* Al2Cu2NiPtTa2 [P-4m2]: HSE06 density of states within about 0.4 eV of the Fermi energy 0.290 states/eV per atom
* TiNb2Ta2C5 [C2/m]: TPSS density of states within about 0.4 eV of the Fermi energy 0.322 states/eV per atom
* Ni4Sc3Ge2Si2 [Immm], Cu_Ni defect, doped with 12.5% copper: HSE06 density of states within about 0.4 eV of the Fermi energy 0.316 states/eV per atom
* Ni7Ta [Fm-3m], neutral Ni_Ta defect, calculated in a cell of 32 atoms: mBEEF density of states within about 0.4 eV of the Fermi energy 0.853 states/eV per atom, degree of spin polarisation around EF -65.98 %, net spin magnetic moment per cell 14.12 Bohr magnetons, maximum local spin moment 1.036 Bohr magnetons
* UPTe [I4/mmm], neutral P-on-Te antisite, 30-atom cell: r2SCAN density of states within about 0.4 eV of the Fermi energy 0.847 states/eV per atom, degree of spin polarisation around EF 67.08 %, net spin magnetic moment per cell 18.33 Bohr magnetons, maximum local spin moment 1.951 Bohr magnetons
* Sc3Ag4Ge2 [P31m], neutral Ge vacancy, 27-atom cell: r2SCAN+rVV10 density of states within about 0.4 eV of the Fermi energy 0.498 states/eV per atom
* Pt4ScCa2Si3 [C222], neutral Va_Si defect (5-fold site), calculated in a cell of 30 atoms: HSE06 density of states within about 0.4 eV of the Fermi energy 0.412 states/eV per atom
* WNb2TaS8 [Imm2], neutral Va_S defect (site 1 of 4), calculated in a cell of 24 atoms: r2SCAN+D3(BJ) (remark: doubtful: the cells may differ in a second way, such as a distortion that only some of them made, so their differences needn't come from the stated change) density of states within about 0.4 eV of the Fermi energy 0.481 states/eV per atom
* VNbI6 [P-31m], neutral H_i defect, calculated in a cell of 24 atoms: rVV10 (remark: doubtful: the moment doesn't fit the electron count, so bands are partly filled on this k-mesh) density of states within about 0.4 eV of the Fermi energy 0.645 states/eV per atom, degree of spin polarisation around EF 58.49 %, net spin magnetic moment per cell 7.84 Bohr magnetons, maximum local spin moment 2.204 Bohr magnetons
* Sc2Ir3Rh3B4 [P2/m]: AM05 density of states within about 0.4 eV of the Fermi energy 0.426 states/eV per atom
* NbLaSi3 [P63/mmc], neutral Nb_i defect, calculated in a cell of 30 atoms: LDA density of states within about 0.4 eV of the Fermi energy 0.440 states/eV per atom
* ScY3Ca4Te8 [R-3m], Ta_Y defect, 1 of 6 replaced: optB88-vdW density of states within about 0.4 eV of the Fermi energy 0.415 states/eV per atom